Crystal & Space group & System & Method & Remark & Result \\
\hline
AlNi6Hf & Amm2, orthorhombic & - & MACE-MPA-0 (machine-learned potential) & - & E_form -0.5 eV per atom \\
Ni4SiGe3 & Pm & -1.5% biaxial strain in the (010) plane & LDA & - & DOS near EF (about ±0.2 eV) 0.256 states/eV per atom; average in-plane stress (tensile positive) -2.561 GPa \\
Al5Ni4Pt & P4/m, tetragonal & - & EAM (force field) & doubtful: it relaxed to a cell whose proportions differ from the given one's by over 8% & frequency of the lowest Γ-point optical mode (negative values denote imaginary frequencies) -39.57 cm^-1 \\
Fe2Co3 & P3m1 & - & TASK & - & net spin moment 2.2 μB per atom \\